Computed values

Si dangling bond (backed by two Si and one Ge) with added NH2 near the interface of SiO2 on Si0.5Ge0.5(001) strained to Si, within Si₀.₅Ge₀.₅, 0.8 Å from interface no. 2 by HSE06 (remark: one site in one model; the site was built around H, so may be tight; a lower structure may be missing; its depth differs with its charge; not checked against measurements) => ΔE_rxn for passivation against N₂ and H₂ molecules at a mid-gap E_F of Si₀.₅Ge₀.₅ (negative exothermic) -1.95 eV, defect passivation reaction energy from NH₃ evolving 1/2 H₂, exothermic negative, E_F at midgap of Si₀.₅Ge₀.₅ -0.84 eV
O vacancy with added NH near the interface of SiO2 on Si0.75Ge0.25(001) strained to Si, within Si₀.₇₅Ge₀.₂₅, 0.3 Å from interface no. 1 by r2SCAN (remark: one site in one model; not checked against measurements) => ΔE_rxn for passivation against N₂ and H₂ molecules at a mid-gap E_F of Si₀.₇₅Ge₀.₂₅ (negative exothermic) -2.71 eV, passivation reaction energy (negative if exothermic) from NH3, releasing H2 (Fermi level at mid-gap of Si0.75Ge0.25) -1.72 eV